Sc4Ga2N (I4/mmm); r²SCAN+rVV10; density: 4.28 g/cm³; energy above competing phases: 115 meV/atom; cohesive energy: 4.99 eV/atom; states at Fermi level: 0.46 per eV per atom
Ba2Pd9Sb3 (C2/c), (11-1) surface; PBEsol; work function: 3.3 eV
ZnBe2Se3 (Fdd2); r²SCAN+rVV10, averaged at 300 K; mean hole mass: 0.63 mₑ
GdCo4B4 (P4_2/nmc); r2SCAN; volume: 10 Å³/atom
Eu3V2O7 (I4/mmm); r2SCAN; formation energy: -3.1 eV/atom
Mn4Fe3Al (Immm); r2SCAN; mean energy of a set of vacancies: 1.81 eV
CdBeSe2 (Pna2_1); the study of doping limits (r²SCAN+rVV10, against HSE06's band edges); n-type doping limit below the conduction-band bottom: 0.31 eV; p-type doping limit above the valence-band top: -0.46 eV
HoMn6Ge6 (P6/mmm), (10-11) surface; r2SCAN; work function: 4.5 eV
BaY2CoO5 (Pnma); r²SCAN+U; formation energy: -3.1 eV/atom
γ-MoC (P-6m2), (11-20) surface; r2SCAN; surface energy: 3.6 J/m2
Ti5Al2C3 MAX phase; r2SCAN; volume: 13 Å³/atom
TiTaSi (Fddd), (012) surface; r2SCAN; work function: 4.1 eV